formula & space group & case & functional & ¹⁷O isotropic hyperfine coupling constant [MHz] & anisotropic ¹⁷O hyperfine coupling constant b (A∥ = a + 2b) [MHz] & nuclear quadrupole coupling constant of ¹⁷O [MHz] & η & Voronoi atomic spin population ρ [electrons] & N$_{s}$↑ − N$_{s}$↓ in the atom's PAW sphere [electrons] \\
\hline
Si2N2O & Cmc21 & O on N's site next to a vacancy of Si, charge 0, spin 1/2, about C1 symmetry, nucleus: O with 2 Si at 1.62 to 1.64 Å, 2.73 Å from the atom with the most spin & hybrid DFT (HSE06) & -14.8 & -2.42 & -5.60 & 0.22 & 0.014 & 0.002 \\